Calculated properties

We ran PBEsol on a P atom occupying a Si lattice site (P_Si) (site 1 of 6) in Si₃C₂Ge (P1) (on 1 of 12 sublattice sites) and found that its ΔE_sub is 1.26 eV.
We ran r²SCAN on a K dopant on a Rb site in Br<sub>4</sub>Cs<sub>3</sub>Rb (I4/mmm, no. 139) (1/5 substitution) and found that its ΔE_sub is 0.11 eV.